DFT results

MgO in Fm-3m, +1.5% uniaxial strain along [110]; hybrid DFT (HSE06); calculated E_gap: 6.03 eV [observed: unstrained MgO (rock salt, Fm-3m): band gap = 7.7 eV]
TaNbN2 in Pmm2, -1% biaxial strain in the (010) plane; DFT (PBE); calculated E_gap: 0.00 eV
Au₅Ag₂ in No. 166, (0001) in-plane biaxial strain of +1.5%, no out-of-plane cell relaxation; DFT (PBEsol); calculated E_gap: 0.00 eV
Sr₂AlBiO₆ in No. 225; HSE06@PBE; calculated E_gap: 1.94 eV
paraelectric lithium metaniobate in No. 167; PW91; calculated E_gap: 2.59 eV [observed: LiNbO3 (R3c): band gap = 4.0 eV (approximate)]
berlinite (aluminium orthophosphate), biaxially strained by -0.8% in the (11-20) plane; PBE0@PBE; calculated E_gap: 8.55 eV [observed: unstrained AlPO4 (phase not stated): optical gap = 8.1 eV]
ordered In₀.₇₅Ga₀.₂₅Se in No. 121; DFT (r2SCAN); calculated E_gap: 0.28 eV
ordered Mg₀.₄Zn₀.₆O in No. 8, biaxially strained by +1.2% in the (001) plane; DFT (r2SCAN); calculated E_gap: 2.10 eV [observed: Mg0.4Zn0.6O (alloy, wurtzite, P63mc): optical gap = 4.35 eV (film, 298 K, approximate, excitonic absorption edge, barrier layers, optical transmittance)]
CaF2-type cobalt disilicide; optB86b-vdW; calculated E_gap: 0.00 eV
diantimony tritelluride (Sb₂Te₃), atomically thin sheet; PW91; calculated E_gap: 0.73 eV
Al₃N₂Sb in No. 156; HSEsol; calculated E_gap: 0.00 eV
SiGe in Pmma; DFT (r2SCAN); calculated E_gap: 0.59 eV [observed: Si0.5Ge0.5 (alloy, amorphous): optical gap = 1.45 eV (film, hydrogenated a-Si,Ge:H, about 50 at.% Ge, glow discharge, Tauc plot)]